Calculated properties

## Ga vacancy with added 3 H near the interface of SiO2 on the polar faces of GaN, 3.3 Å inside GaN from interface 1, SiO2/GaN on the (0001) Ga face
r²SCAN results
remark: one site in one model; not checked against measurements
energy required to remove 3 H as free atoms, with the charge staying at 0: 13.83 eV
binding energy of 3 H atoms with respect to free atoms, positive for bound, Fermi level at the middle of the GaN band gap: 13.24 eV
binding energy of 3 H atoms with respect to free atoms, positive for bound, Fermi level at the GaN conduction-band edge: 10.19 eV